Simulation summary

When rhombohedral Ba3Ga(BO3)3 [R-3] (at 600 K) is calculated with DFT-r2SCAN, the heat-carrier mean free path (median) is 23 nm, the thermal-conductivity-weighted median phonon group velocity is 2.9 km s⁻¹ and the thermal-conductivity-weighted median phonon lifetime is 6.2 ps.